Calculated properties

compound & space group & system & functional & remark & result \\
\hline
NiO bulk phase & Fm-3m & etch reaction NiO(s) + 2 HCl(g) + PMe3(g) → NiCl2(PMe3)(g) + H2O(g) & rev-vdW-DF2//r2SCAN+rVV10 & only r2SCAN+rVV10 has a lab check's verdict; a structure isn't fully relaxed; another spin state is close in energy & overall reaction energy per atom removed -1.43 eV \\
(CH3)3CNH2* → CH3C(CH2)(CH3)NH2* + H* on Rh(111) precovered with 1.3 hfac nm⁻² & - & 1.57 nm² cell, hfac: hexafluoroacetylacetonate & harmonic transition-state theory on RPBE//rev-vdW-DF2 & may be too fast, as any rise to the separated fragments isn't counted & log10(kf/s⁻¹) at 200 °C 6.7; log10(kf/s⁻¹) at 300 °C 7.8; log10(kf/s⁻¹) at 400 °C 8.7 \\
HfO2 & Pca21 & Ti on Hf's site, charge +1, spin 1/2, about C1 symmetry, nucleus: O with 3 Hf at 2.05 to 2.16 Å, 2.73 Å from the atom with the most spin & DFT-HSE06 & a lower, rearranged state exists; the electron may be partly the host's own & ¹⁷O A_iso -5.50 MHz; ¹⁷O anisotropic hfi parameter (A∥ − a)/2 -6.10 MHz; oxygen-17 quadrupole coupling constant (QCC) 1.03 MHz; ηQ 0.70; site spin magnetisation (Voronoi-cell integration) 0.034 electrons; atomic s spin population ρs (PAW sphere) 0.001 electrons \\
layered hexagonal GaN co-doped with 16.7 cat% Be and 16.7 cat% Zr, held flat & - & stress-free, one quasi-random Ga32Be8Zr8N48 cell & r2SCAN+rVV10 & not checked against measurements & a-axis length 3.298 Å; unit-cell edge c 4.775 Å \\
wurtzite AlN & P63mc & Hf on Al's site next to Mg on Al's site, charge -1, spin 1/2, about Cs symmetry, nucleus: Al with 4 N at 1.87 to 1.91 Å, 3.25 Å from the atom with the most spin & r2SCAN on HSE06 geometries & the isotropic part lacks core polarization & ²⁷Al isotropic hyperfine coupling constant 40.3 MHz; axial part b of the aluminum-27 hyperfine interaction (A∥ = A_iso + 2b) 1.74 MHz \\
hydroxylated hexagonal La2O3(0001), with 10.0 OH per nm² & - & reaction OH* + AcOH → OAc* + H2O (surface group's replacement), 1.20 nm² cell & rev-vdW-DF2//r2SCAN+rVV10 & not checked against measurements; no saddle was found; the product isn't quite the equation's & overall barrier height, largest energy difference between any state and a later, higher one, counting desorption 0.41 eV \\
amorphous SiO2 (OSiMe3: 2.1 nm⁻², OH: 2.1 nm⁻²) & - & reacted benzaldehyde (turned into C8H9O (with CH3 from the slab, on Si)), coverage 0.69 per nm² & r2SCAN on r2SCAN+rVV10 geometries & one small patch, and a learned potential made the glass; the surface is metastable, as it has a lower form; other products may be lower & adsorbate-induced vacuum level shift relative to the adsorbate-free surface -0.01 eV \\
the reaction AlCl3* → AlCl2* + Cl* on Al-terminated Al3Ta(110) precovered with 8.6 Cl per nm² & - & 1.4 nm² cell & optB88-vdW//rev-vdW-DF2 & the same calculation in rev-vdW-DF2 missed its lab check on clean surfaces' barriers; the layer has a lower arrangement that the search missed; the barrier may be far too high, as the path may not begin at the reactant's lowest pose; the surface itself rearranges; may include a further rebuilding of the surface; no saddle, and the path may rise further & top of the proposed energy profile, with the gas-phase reactant as the zero of energy 1.22 eV \\
h-BN & P63/mmc & N on B's site next to interstitial H, at the measured lattice, charge 0, spin 1/2, about Cs symmetry, nucleus: B with 3 N at 1.45 to 1.48 Å, 2.51 Å from the atom with the most spin, mean of 2 alike & DFT-HSE06 & in a test radical the isotropic part was over 25% off the all-electron value & isotropic hyperfine parameter a for ¹¹B 9.18 MHz; b(¹¹B) (A∥ = a + 2b) 2.61 MHz \\
diamond (carbon) & - & point defect La_C, charge +1 & r2SCAN + T-matrix & not checked against measurements & minimum resonant phonon-scattering frequency, sharp or broad, from the phase shifts δ(ω) 5.3 THz \\
bare W(110) following nitrogen adsorption, 10.6 × 10¹⁴ cm⁻² N added & - & 0.85 nm² cell & r2SCAN+rVV10 & a rebuilt layer, which a real surface needn't reach & back bonds broken per computational cell 7 \\
gallium phosphide & - & H_i-S_P associate, charge 0, C3v symmetry & HSE06 at r2SCAN's lattice & - & bond length r(H–Ga) at the defect centre (64-site cell, one-point Brillouin-zone sampling) 1.627 Å; average distance between the defect S and its 3 neighbouring Ga atoms in a supercell of 64 lattice sites sampled at a single k-point 2.366 Å \\
surface reaction Al(CH3)3Cl(ads) + RuCl3(ads) → Al(CH3)2Cl(ads) + Ru(CH3)Cl3(ads) on Al/Ru-terminated RuAl(110) & - & - & rev-vdW-DF2 & this method puts whole depositions too far uphill & ΔrE for separately adsorbed species -1.62 eV \\
O-deficient Mg-doped monoclinic ZrO2 (P21/c), 3.12% of cations replaced by Mg, 1.56% of O sites vacant to balance the dopant and 1.56% more vacant and uncompensated & - & stress-free, one quasi-random Zr31MgO62 cell & r2SCAN+rVV10 & not checked against measurements & min(apc, bpc, cpc) 5.135 Å; intermediate pseudocubic lattice parameter 5.215 Å; largest pseudocubic lattice parameter 5.292 Å \\
clean NiSi(010) (Pnma setting, b the shortest axis) & - & surface Ni atom (bonded to 4 Si, and to Sn of the adsorbate; 0.1 Å above the adsorbate-free surface's top heavy atom) beside reacted Sn(NMe2)4 (split into C6H18N3Sn (on Ni and Si) and C2H6N (on Si)), coverage 0.44 per nm² & r2SCAN on r2SCAN+rVV10 geometries & the thin slab distorts; the surface is metastable, as it has a lower form; other products may be lower & Bader effective charge of nickel in the ground state -0.52 e; Q_Bader of Ni (final state, incl. core-hole charge) -0.14 e \\
Si dangling bond (backed by one Ge, one O and one Si) with added OH near the interface of SiO2 on Si0.5Ge0.5(001) strained to Si & - & 0.7 Å into the Si0.5Ge0.5 from interface 2 & DFT-r2SCAN & one site in one model; the site was built around H, so may be tight; a lower structure may be missing; not checked against measurements & EB vs. free OH radical, positive if bound, constant charge 0 4.52 eV; binding energy (positive if bound) relative to a free OH radical, Fermi level at the VBM of Si0.5Ge0.5 4.52 eV; Eb (>0 bound, free OH radical reference) at midgap EF of Si0.5Ge0.5 4.52 eV; binding energy (bound if positive) w.r.t. the free OH radical, n-type limit with EF at the CBM of Si0.5Ge0.5 4.52 eV \\
wurtzite ZnO & P63mc & Ir on Zn's site, charge +2, spin 1/2, about Cs symmetry, nucleus: Zn with 4 O at 1.94 to 2.01 Å, 3.5 Å from the atom with the most spin, mean of 2 alike & DD-PBE0 on HSE06 geometries & sensitive to the k-mesh & CQ(⁶⁷Zn) 18.4 MHz; site spin magnetisation (Voronoi-cell integration) 0.012 electrons \\
Si(100)-(2×1), with one H on each dimer atom & - & band of the skeletal bend at CH bonded to two C (the higher in wavenumber of 2 such; one mode per cell) at the reacting site after the step Si-H* + CoCp2 → Si-C5H5* + CoH(C5H5), 1.2 nm² cell & DFT-PBEsol & the product may have lower forms & harmonic wavenumber 803 cm^-1 \\
substitutional defect F_Te in an unsupported GaTe sheet one monolayer thick & - & - & rev-vdW-DF2 & not checked against measurements & neutral defect formation energy referenced to F2 gas and solid Te -1.52 eV \\
TiCl4 + GeH3 → TiCl3 + GeH3Cl (abstraction, gas phase) & - & - & collision-limit rate theory on CCSD(T)//ωB97X-D3(BJ) & not checked against measurements; no saddle was found, and the real rate may be far lower & upper bound on log10(k∞/cm³ molecule⁻¹ s⁻¹) at 100 °C -9.5; upper bound on log10(k∞/cm³ molecule⁻¹ s⁻¹) at 200 °C -9.5; upper bound on log10(k∞/cm³ molecule⁻¹ s⁻¹) at 300 °C -9.4; upper bound on log10(k∞/cm³ molecule⁻¹ s⁻¹) at 400 °C -9.4 \\
reaction RuCl2(CO)3* + Si* → RuCl(CO)3* + SiCl* on Ru(0001) precovered with 12.6 Si per nm² & - & 1.59 nm² cell & RPBE//rev-vdW-DF2 & the layer has a lower arrangement that the search missed; the barrier may be far too high, as the path may not begin at the reactant's lowest pose; the search may have missed a lower arrangement of the layer; the clean surface's cell may differ in width; the clean surface's value is doubtful & change in apparent activation energy relative to the clean surface, both measured from the gas phase 1.73 eV \\
MoCl4 on Si-terminated tetragonal MoSi2(112) with 8.1 preadsorbed Cl atoms per nm² & - & 1.24 nm² cell & rev-vdW-DF2 & the surface itself rearranges; the layer has a lower arrangement that the search missed; may include a further rebuilding of the surface & d(Mo–Cl) in the adsorbate 2.24 Å \\
amorphous In-Zn oxide (In:Zn = 2:1) & - & Zn atom (bonded to 4 O; to 5 O without the defect; 3.34 Å from the defect) at interstitial H (charge -1; as H on metal; nearest metals Zn at 1.7 Å, In at 2.1 Å, In at 3.0 Å, Zn at 3.3 Å and In at 3.9 Å) & LAK on r2SCAN geometries & such values missed their lab check; a learned potential made the glass; usually not the lowest form at this charge & ⁶⁷Zn quadrupolar coupling constant C_Q 27.7 MHz \\
α-Al2O3 & R-3c & Er on Al's site & DD-RSH-CAM & a further charge may be stable & max. stable charge state q 1 e \\